DFT results

Task: estimate the DD-r2SCANH with spin-orbit coupling result for Cs2HgSnTe4 (space group P4/nbm).
Answer: calculated band gap 1.26 eV

Task: estimate the r2SCAN result for YbLu3AlSiO9 (space group P2_1/c).
Answer: shear modulus 73 GPa and Young's modulus 188 GPa